Simulation summary

r²SCAN gives cubic Cs$_{2}$ScAgF$_{6}$ (110) [Fm-3m] (t$_{film}$ = 12.6 Å) a valence band maximum below the vacuum level of 6.30 eV.
HSE06 predicts that the (11-20) surface plane of rhombohedral potassium tantalate (KTaO$_{3}$) [R-3] (t$_{film}$ = 8.1 Å) has a valence band maximum below the vacuum level of 7.46 eV.
In experiments on TiO2 (anatase, I41/amd), the ionisation energy is 7.3 eV (valence band maximum relative to vacuum). r²SCAN predicts that brookite titanium dioxide (010) (t$_{film}$ = 4.6 Å) has a valence band maximum below the vacuum level of 8.45 eV.
r2SCAN+D3(BJ) predicts that rhombohedral FrRuF$_{6}$ (11-20) [R-3m] (t$_{film}$ = 12.2 Å) has a valence band maximum below the vacuum level of 8.18 eV.
r2SCAN+SOC predicts that tetragonal Rh$_{2}$WO$_{6}$ (001) [P4$_{2}$/mnm] (t$_{film}$ = 4.5 Å) has a valence band maximum below the vacuum level of 4.87 eV.
PBEsol gives monoclinic Rb$_{4}$Au$_{2}$O (010) [C2/m] (t$_{film}$ = 4.3 Å) a valence band maximum below the vacuum level of 2.44 eV.
HSE06+D3 predicts that a 2D sheet of rhombohedral HfZrSnS$_{6}$ [R3] (3-layer) has a valence band maximum below the vacuum level of 7.28 eV.
optB88-vdW predicts that monoclinic Cd$_{5}$S$_{3}$Se$_{2}$ (010) [Cm] (t$_{film}$ = 8.4 Å) has a valence band maximum below the vacuum level of 5.95 eV.
LDA gives a 2D sheet of orthorhombic MoSSe [Pnnm] (2-layer) a valence band maximum below the vacuum level of 5.54 eV.
HISS predicts that rhombohedral Li$_{4}$SrAs$_{2}$ (11-20) [R-3m] (t$_{film}$ = 8.7 Å) has a valence band maximum below the vacuum level of 4.23 eV.
PBEsol gives Pt$_\text{Ni}$ in a sheet of nickel disulfide (NiS$_{2}$) (substituted fraction x = 1/8) a valence band maximum below the vacuum level of 5.36 eV.
HSE06 predicts that hexagonal Y$_{2}$PdAs$_{2}$ (11-20) [P6$_{3}$mc] (t$_{film}$ = 6.4 Å) (remark: doubtful: this k-mesh is coarse for a metal) has a valence band maximum below the vacuum level of 4.11 eV.
HISS predicts that the (001) surface of YGaF6 [Fm-3m] (8.1 Å film) has a valence band maximum below the vacuum level of 11.56 eV.
BEEF-vdW gives tetragonal NaMg$_{2}$InSe$_{4}$ (100) [I-42m] (t$_{film}$ = 9.4 Å) a valence band maximum below the vacuum level of 5.63 eV.
HSE06 gives orthorhombic SrCa$_{2}$Te$_{3}$ (010) [Immm] (t$_{film}$ = 16.1 Å) a valence band maximum below the vacuum level of 5.03 eV.
WC predicts that monoclinic SrLaAgSe$_{3}$ (100) [P2$_{1}$/m] (t$_{film}$ = 7.6 Å) has a valence band maximum below the vacuum level of 4.58 eV.